Calculated properties

CdZn3Se3Te (space group P3m1) (+0.75% uniaxial strain along [11-20]) was studied in SevenNet-0 (machine-learned potential), where its E(ε) − E(0) equals 0.157 meV per atom and its uniaxial normal stress (compression negative) equals 0.257 GPa.
Within r²SCAN50, K2ThAu2Te4 (space group C2/m) is found to have a calculated band gap E_g of 3.2 eV.